Compound; Symmetry; Theory; γ_surf [J m-2]
La4S3 (321) surface; I-43d, No. 220; r²SCAN; 0.9